[HSE06 hybrid DFT] orthorhombic La₂GeS₅ (Pbam, #55), (100) surface plane, 7.7 Å film (remark: doubtful: it includes the strain energy of another functional's geometry): surface energy per unit area = 0.36 J/m^2
[MACE-MPA-0 (machine-learned potential)] tetragonal TiVC (I-42d, #122), (110) surface plane, 4.8 Å film: surface energy per unit area = 2.79 J/m^2
[PET-OMAD-S+D3(BJ) (machine-learned potential)] tetragonal Cs₂CuAuBr₆ (I4/mmm, #139), (100) surface plane, 7.5 Å film: surface energy per unit area = 0.31 J/m^2
[rMS-RPBEl] rhombohedral In₃Al₂N₂P₃ (R3m, #160), (11-20) surface plane, 5.7 Å film (remark: doubtful: it includes the strain energy of another functional's geometry): surface energy per unit area = 0.75 J/m^2
[r2SCAN meta-GGA] Mg2ScPd (F-43m), (110) surface, 4.7 Å film: surface energy per unit area = 1.02 J/m^2
[LDA+U] TbRh2Ge2 (I4/mmm), (100) surface, 8.2 Å film (remark: doubtful: it includes the strain energy of another functional's geometry): surface energy per unit area = 1.90 J/m^2
[HSE03] orthorhombic Ti₂TaSi₆ (C222, #21), (001) surface plane, 6.5 Å film (remark: doubtful: it includes the strain energy of another functional's geometry): surface energy per unit area = 2.24 J/m^2
[DFT (PBEsol)] NiCd3 (Pm-3m), (111) surface, 9.5 Å film: surface energy per unit area = 0.73 J/m^2
[HSE06 hybrid DFT] monoclinic CaZnP (C2/m, #12), (110) surface plane, 3.7 Å film (remark: doubtful: it includes the strain energy of another functional's geometry): surface energy per unit area = 0.92 J/m^2
[HSE06 hybrid DFT] InGa4P4As (Cm), (010) surface, 3.9 Å film: surface energy per unit area = 0.58 J/m^2
[SG4] monoclinic SrLaCuSe₃ (P2₁/m, #11), (010) surface plane, 4.1 Å film (remark: doubtful: it includes the strain energy of another functional's geometry): surface energy per unit area = 0.53 J/m^2
[r2SCAN meta-GGA] tetragonal Hf₃Si₂ (P4/mbm, #127), (101) surface plane, 9.6 Å film: surface energy per unit area = 2.49 J/m^2
[SCAN] orthorhombic Ag₃PSe₄ (Pmn2₁, #31), (100) surface plane, 15.7 Å film (remark: doubtful: it includes the strain energy of another functional's geometry): surface energy per unit area = 0.28 J/m^2
[r2SCAN meta-GGA] monoclinic MgLa₂Y (C2/m, #12), (100) surface plane, 10.5 Å film: surface energy per unit area = 0.84 J/m^2
[MACE-MPA-0 (machine-learned potential)] monoclinic Sr₂Ru₃O₈ (C2/m, #12), (110) surface plane, 10.8 Å film: surface energy per unit area = 0.82 J/m^2
[HSE06 hybrid DFT] tetragonal Au₃InSb₂ (I4/mmm, #139), (100) surface plane, 7.9 Å film (remark: doubtful: it includes the strain energy of another functional's geometry): surface energy per unit area = 0.62 J/m^2
[DFT (PBEsol)] tetragonal CaC₄O₄ (I4₁/amd, #141), (110) surface plane, 4.9 Å film: surface energy per unit area = 0.35 J/m^2
[DFT (PBEsol)] InSnBi (I4mm), (100) surface, 9.0 Å film: surface energy per unit area = 0.46 J/m^2
[r2SCAN meta-GGA] tetragonal Y₂Ge₃N₄O₃ (P-42₁m, #113), (100) surface plane, 11.7 Å film: surface energy per unit area = 1.98 J/m^2
[MACE-MPA-0 (machine-learned potential)] Sr2YSbO6 (P21/c), (010) surface, 11.7 Å film: surface energy per unit area = 1.18 J/m^2
[r2SCAN meta-GGA] monoclinic ordered Cd₀.₅Hg₀.₅S₀.₂₅Te₀.₇₅ (Cm, #8), (010) surface plane, 6.7 Å film: surface energy per unit area = 0.23 J/m^2
[DFT (PBEsol)] InSb-IV (Cmcm, #63), (110) surface plane, 8.7 Å film (remark: doubtful: the cells may differ in a second way, such as a distortion that only some of them made, so their differences needn't come from the stated change): surface energy per unit area = 0.58 J/m^2
[DFT (PBEsol)] monoclinic NiCu₅ (C2/m, #12), (100) surface plane, 3.8 Å film: surface energy per unit area = 1.94 J/m^2
[r2SCAN meta-GGA] orthorhombic Ti₃Pt₃Ge₂Si (Imm2, #44), (100) surface plane, 6.2 Å film: surface energy per unit area = 2.18 J/m^2